{"formula": "Mn5Ge2", "sg": "Ibam", "xc": "r2SCAN", "Mn 3d partial density of states at the Fermi level per eV per Mn atom": 0.68, "Ge 4s partial density of states at the Fermi level per eV per Ge atom": 0.009, "Ge 4p partial density of states at the Fermi level per eV per Ge atom": 0.28}
{"formula": "TiInPdTe3", "sg": "P21/m", "xc": "r²SCAN+rVV10", "Pd 4d partial density of states at the Fermi level per eV per Pd atom": 0.45, "In 5s partial density of states at the Fermi level per eV per In atom": 0.15, "In 5p partial density of states at the Fermi level per eV per In atom": 0.059, "Ti 3d partial density of states at the Fermi level per eV per Ti atom": 0.65, "Te 5s partial density of states at the Fermi level per eV per Te atom": 0.009, "Te 5p partial density of states at the Fermi level per eV per Te atom": 0.34}
{"formula": "Au2CaSrBa", "sg": "C2/m", "xc": "r2SCAN", "Ba 5d partial density of states at the Fermi level per eV per Ba atom": 0.64, "Sr 4d partial density of states at the Fermi level per eV per Sr atom": 0.50, "Ca 3d partial density of states at the Fermi level per eV per Ca atom": 0.36, "Au 5d partial density of states at the Fermi level per eV per Au atom": 0.023}
{"formula": "CoMnTaTi", "sg": "F-43m", "xc": "r2SCAN", "Ti 3d partial density of states at the Fermi level per eV per Ti atom": 0.49, "Ta 5d partial density of states at the Fermi level per eV per Ta atom": 0.46, "Mn 3d partial density of states at the Fermi level per eV per Mn atom": 0.38, "Co 3d partial density of states at the Fermi level per eV per Co atom": 0.30}
{"formula": "Ag3Y2Si", "sg": "Fmmm", "xc": "r2SCAN", "Y 4d partial density of states at the Fermi level per eV per Y atom": 0.95, "Ag 4d partial density of states at the Fermi level per eV per Ag atom": 0.049, "Si 3p partial density of states at the Fermi level per eV per Si atom": 0.45}
{"formula": "CrNb", "sg": "Pm-3m", "xc": "r2SCAN", "Nb 4d partial density of states at the Fermi level per eV per Nb atom": 0.56, "Cr 3d partial density of states at the Fermi level per eV per Cr atom": 1.08}
{"formula": "SnInBa", "sg": "P63/mmc", "xc": "r2SCAN", "Ba 5d partial density of states at the Fermi level per eV per Ba atom": 0.26, "In 5s partial density of states at the Fermi level per eV per In atom": 0.063, "In 5p partial density of states at the Fermi level per eV per In atom": 0.16, "Sn 5s partial density of states at the Fermi level per eV per Sn atom": 0.018, "Sn 5p partial density of states at the Fermi level per eV per Sn atom": 0.11}
{"formula": "La5Si2Bi", "sg": "I4/mcm", "xc": "r2SCAN", "La 5d partial density of states at the Fermi level per eV per La atom": 0.82, "La 4f partial density of states at the Fermi level per eV per La atom": 0.073, "Si 3p partial density of states at the Fermi level per eV per Si atom": 0.15, "Bi 6s partial density of states at the Fermi level per eV per Bi atom": 0.020, "Bi 6p partial density of states at the Fermi level per eV per Bi atom": 0.12}